Simulation summary

Sc5VRu6 in Cmmm, (100) surface by DFT (r2SCAN) → workfunction 4.1 eV
Ti15MnSi16 in Cm, monoclinic by DFT (LDA) → E_form -0.8 eV per atom
MgPd5Sb in P4/mmm, tetragonal, (001) facet by DFT (r2SCAN) → E_surf 1.4 J/m²
orthorhombic Ru2Si3, interstitial Si (Si_i) by a hydrogen-like model (on r2SCAN's band mass) (remark: a hydrogen-like estimate) → donor level below the CBM 0.00 eV, deepest defect level measured from the nearest band edge 0.07 eV